[rev-vdW-DF2] CH3C(O)CHC(CH2)O(ads) → CH2C(O)CHC(CH2)O(ads) + H(ads) on RuAl(110) with mixed Al/Ru termination (remark: not checked against measurements): ΔE_rxn (species adsorbed separately) = -0.16 eV
[rev-vdW-DF2] clean wz-ZnO(10-10) surface, ordered monolayer of the alcohol C10H5F17O (R-OH → RO* + H*, R = 1H,1H,2H,2H-perfluorodecyl, H* on a surface anion), 1-molecule cell, 2.98 molecules/nm² (remark: not checked against measurements; protons moved, so the layer isn't quite the equation's product): ΔE_rxn per molecule (vs uncoated surface + gas, negative if favourable) = -1.98 eV, reaction energy per unit area relative to the uncoated surface and gas-phase molecules (negative = favorable) = -5.9 eV/nm²
[optB86b-vdW on r2SCAN geometries] Mo3Al (Pm-3n), Cu migration by the vacancy mechanism, on Mo's site, paired with a vacancy of Mo, rich limits set by the pure elements or spontaneous vacancies, ignoring other compounds (remark: the same calculation in r2SCAN missed its lab check; an upper bound; diffusion in real samples may be far faster): activation energy of diffusion with equilibrium vacancies, Mo-rich = 5.51 eV, activation energy of diffusion with equilibrium vacancies, Al-rich = 5.20 eV
[r2SCAN+rVV10//rev-vdW-DF2] reaction Co(iPr-dad)2* → Co(CH3CH(CH3)NCHCNCH(CH3)CH3)(iPr-dad)* + H* on Co/Si-terminated CoSi2(110), iPr-dad: 1,4-diisopropyl-1,4-diazabutadiene (remark: the same calculation in rev-vdW-DF2 missed its lab check): activation barrier relative to the adsorbed reactant = 0.88 eV, apparent activation barrier, referenced to the gas-phase reactant = -0.86 eV
[HISS] vacant O site near the interface of the ZrO2/SiO2 stack on the (001) face of Si, located 4.7 Å into the amorphous ZrO2 film from interface 3, the second SiO2/ZrO2 interface, bonded to 3 Zr atoms (remark: one site in one model; shallow levels aren't counted; the defect moves or rebonds away from this site; a lower structure may be missing): equilibrium charge state for any Fermi level position in the Si gap = 2 e
[r2SCAN+rVV10] orthorhombic (Pca2_1) Hf0.5Zr0.5O2(001) ferroelectric capacitor with O-terminated IrO2(100) electrodes at zero bias, 8 cation planes thick, ordered alloy, rutile IrO2 strained to fit the film, abrupt single-domain model, polarization counted from cubic fluorite, with 1/2 O removed for each outermost cation at its top interface, polarized away from the top interface, planes counted from the interface that the polarization points away from (remark: not checked against measurements): mean cation Bader charge q_Bader in cation plane 1 = 2.60 e, mean cation Bader charge q_Bader in cation plane 2 = 2.66 e, mean cation Bader charge q_Bader in cation plane 3 = 2.67 e, mean cation Bader charge q_Bader in cation plane 4 = 2.67 e, mean cation Bader charge q_Bader in cation plane 5 = 2.67 e, mean cation Bader charge q_Bader in cation plane 6 = 2.67 e
[LAK with a full core hole on r2SCAN geometries] amorphous In-Zn oxide (In:Zn = 1:2), O atom (neighbours Zn at 1.95 Å (which has 4 O), Zn at 1.96 Å (4 O), Zn at 2.01 Å (4 O), In at 2.28 Å (7 O)), defect-free, quenched sample 3, 1 eV broadening, energy scale calibrated to ZnO's measured peak (remark: such values missed their lab check; a learned potential made the glass): O K-edge absorption onset at a cross section of 0.25 Mb = 531.70 eV, O K-edge XAS centroid (528–548 eV) = 538.46 eV, energy of the 1st of 3 peaks in the oxygen K-edge X-ray absorption spectrum = 533.9 eV, O K-edge absorption peak energy (2nd of 3 peaks) = 538.0 eV, energy position of peak 3 of 3 in the O K-edge absorption spectrum = 543.8 eV
[r2SCAN+rVV10] polar orthorhombic (Pca21) Hf0.5Zr0.5O2 with Sr on 3.12% of the cation sites and W on 3.12% of the cation sites, zero stress, one Hf15Zr15SrWO64 SQS supercell, coherent switching, oxygen moving across the cation planes, Pbcm pathway: mean anion shift relative to the cation sublattice = 0.702 Å, anion effective charge Z_eff averaged over its displacement = -2.04 e
[HSE06 ΔSCF on r2SCAN+rVV10 geometries] bare Cu2O(111), surface Cu atom (bonded to H and O, and to Si of the adsorbate; 0.7 Å below the adsorbate-free surface's top heavy atom) beside reacted trisilylamine (split into H8NSi3 (on Cu and O) and H (on Cu)), coverage 0.81 per nm² (remark: its lab check passed, but had no case like this; another termination may be more stable; the surface is metastable, as it has a lower form; other products may be lower; less sure for a transition metal in a compound): Cu 2p3/2 BE shift from the substrate signal = 0.70 eV
[HISS] an O dangling bond (backed by one Si) near the interface of SiO2 on Si(001) (model 3), 5.3 Å into the amorphous SiO2 from interface 1, total charge 0, reaction: O-H + H′2 → O-H′ + HH′ (remark: one path at one site in one model; the same calculation in HSE06 missed its lab check): forward barrier height = 3.03 eV
[r2SCAN with semicore states] amorphous InGaZnO_x (In/Ga/Zn molar ratio 1/4/1), O atom (bonded to 2 Ga and 2 Zn at 1.83 to 2.14 Å), quenched sample no. 5, free of defects (remark: such values missed their lab check; a learned potential made the glass): ¹⁷O quadrupolar coupling constant C_Q = -2.74 MHz
[r2SCAN] amorphous In-Zn oxide (In:Zn = 5:1), In atom (neighbours O at 2.08, 2.13, 2.15, 2.18 and 2.21 Å; H at 1.89 Å; nearest metal Zn at 3.13 Å; 1.89 Å from the defect) at an O vacancy with one H 4.1 Å away (charge +1; as H on metal; the missing O was bonded to 4 In; the metals nearest to the vacant site are In at 2.2 Å, In at 2.3 Å, In at 2.5 Å, In at 2.7 Å and Zn at 2.9 Å) (remark: such values missed their lab check, which had only other elements; a learned potential made the glass): ¹¹⁵In C_Q = 145 MHz, η (EFG) = 0.63